Calculations on MgZn6S6Se (space group R3m) (-1% biaxial strain in the (0001) plane) with r²SCAN yield a calculated band gap of 2.20 eV.
Calculations on RbLuTe2 (space group P63/mmc) with HSE yield a calculated smallest direct gap of 2.968 eV, a shear modulus (Hill average) of 18.00 GPa, a Young's modulus (Hill average) of 44.88 GPa, an elastic constant C11 of 54.52 GPa, an elastic constant C12 of 18.35 GPa and an elastic constant C13 of 16.74 GPa.
Calculations on wolframite-type GaTaO4 (space group P2/c) (+3% biaxial strain in the (001) plane, other dimensions held) with GGA-PBEsol (remark: doubtful) yield a hole mass (harmonic mean over directions) of 2.465 m_e.
Calculations on Ta4Mn (space group I4/m) with MACE-MPA-0 (machine-learned potential) yield a bulk modulus of 237 GPa.